compound, system, theory, remark, piezoelectric constant d31 [pm/V], piezoelectric constant d32 [pm/V], piezoelectric constant d15 [pm/V], piezoelectric constant d24 [pm/V]
"La,Ti-codoped polar orthorhombic (Pca2_1) ZrO2 with La on 12.5% and Ti on 6.25% of the cation sites and compensating vacancies on 3.12% of the O sites", "0 GPa, Zr26La4Ti2O62 quasirandom supercell, single configuration, single domain, 1-axis on the long axis, 3-axis on the polarization vector as defined from cubic fluorite", HSE06, not checked against measurements; the polar phase is strongly distorted, 8.4, -6.6, 9.4, 71.6